Calculated properties

InGaSb2(001) [P-4m2] [zincblende (100)]/Sr2TiO4(001) [I4/mmm] interface; r2SCAN+rVV10; work of separation 0.79 J/m²; shortest distance across 1.90 Å; interface dipole 2.84 eV
AlGaAs2(100) [P-4m2] [zincblende (110)]/CaSnF6(01-12) [R-3] interface; r2SCAN+rVV10; work of separation 0.74 J/m²; shortest distance across 1.85 Å; interface dipole 0.99 eV
AgMg(110) on Nb2C(01−12) (anti-CdI2 structure); r2SCAN+rVV10; work of separation 2.59 J/m²; work of adhesion (at most twice the metal's surface energy) 2.18 J/m²; contact angle 0 degrees; spacing 2.05 Å
Tl(0001) bonded to Pt2Si(101); r2SCAN+rVV10; work of separation 1.71 J/m²; work of adhesion (at most twice the metal's surface energy) 0.94 J/m²; contact angle 0 degrees; spacing 2.26 Å
I-42d CdGeAs2(101) on I41/amd ZrSiO4(100); r2SCAN+rVV10; work of separation 0.56 J/m²; shortest distance across 2.35 Å; interface dipole 0.17 eV
WSe2(0001) [P6_3/mmc]/CdS(0001)A [P6_3mc] interface; r2SCAN+rVV10; work of separation 0.22 J/m²; shortest distance across 3.19 Å; interface dipole 0.03 eV
Fm-3m TbAs(100) on P-4m2 InGaAs2(001) [zincblende (100)]; r2SCAN+rVV10 (remark: this method failed a lab check: work of separation); work of separation 1.18 J/m²
MgI2(0001) [P-3m1]/Rb2SnCl6(111) [Fm-3m] interface; r2SCAN+rVV10; work of separation 0.19 J/m²; shortest distance across 3.67 Å; interface dipole 0.16 eV
HfO2(100) [Pca2_1]/Cu2ZnGeS4(001) [I-42m] interface; r2SCAN+rVV10; work of separation 0.98 J/m²; shortest distance across 2.03 Å; interface dipole -0.21 eV
Ni(111) on MgO(110) (rock salt structure); r2SCAN+rVV10 (remark: this method failed a lab check: a work of adhesion's change between two substrates); work of separation 1.96 J/m²; work of adhesion (at most twice the metal's surface energy) 1.96 J/m²; contact angle 102 degrees [observed: Ni on MgO: work of adhesion 0.788 J/m² (liquid metal, sessile drop)]
Au2O3(110) [Fdd2]/BaCu2O2(001) [I4_1/amd] interface; r2SCAN+rVV10; work of separation 2.45 J/m²; shortest distance across 1.87 Å; interface dipole 3.59 eV
P63/mmc TiSe(10-10) on Fm-3m YN(100); r2SCAN+rVV10 (remark: this method failed a lab check: work of separation); work of separation 0.62 J/m²
I41/a SrMoO4(112) on Cmc21 K2S3(010); r2SCAN+rVV10; work of separation 0.91 J/m²; shortest distance across 2.62 Å; interface dipole 0.20 eV
CuCrO2(11-20) [R-3m]/BeO(10-10) [P6_3mc] interface; r2SCAN+rVV10; work of separation 1.04 J/m²; shortest distance across 1.66 Å; interface dipole -0.05 eV
AlF3(0001) [R-3c]/MnTe(10-12) [P6_3/mmc] interface; r2SCAN+rVV10; work of separation 0.59 J/m²; shortest distance across 2.14 Å; interface dipole 2.11 eV
PtSb(10-10) [P6_3/mmc]/Hg2GeSe4(210) [I-4] interface; r2SCAN+rVV10 (remark: this method failed a lab check: work of separation); work of separation 0.76 J/m²
PbZrO3(001) [Pbam]/LaCuO2(01-12) [R-3m] interface; r2SCAN+rVV10; work of separation 1.29 J/m²; shortest distance across 2.16 Å; interface dipole 0.60 eV
YB2(11-20) [P6/mmm]/TiAl3(001) [I4/mmm] interface; r2SCAN+rVV10; work of separation 3.02 J/m²; shortest distance across 2.26 Å; contact potential -1.22 eV
TaB2(0001) [P6/mmm]/CuScO2(11-22) [P6_3/mmc] interface; r2SCAN+rVV10 (remark: this method failed a lab check: work of separation); work of separation 2.67 J/m²
La4Ti3O12(0001) [R-3]/InGaO3(0001) [P6_3/mmc] interface; r2SCAN+rVV10; work of separation 0.92 J/m²; shortest distance across 1.93 Å; interface dipole -1.18 eV
P42/mnm RuIn3(001) on I-42m Zr3GeO8(001); r2SCAN+rVV10; work of separation 0.66 J/m²; shortest distance across 2.27 Å; interface dipole 0.24 eV
P4/nmm AgLaOS(001) on Pnma Ca2Si(001); r2SCAN+rVV10; work of separation 2.01 J/m²; shortest distance across 2.38 Å; interface dipole 2.25 eV
PdCu3(110) [Pm-3m]/HfPdSn(110) [F-43m] interface; r2SCAN+rVV10 (remark: this method failed a lab check: work of separation); work of separation 3.39 J/m²
MgGeAs2(110) [I-42d]/CdSnP2(110) [I-42d] interface; r2SCAN+rVV10; work of separation 1.63 J/m²; shortest distance across 2.34 Å; interface dipole -0.18 eV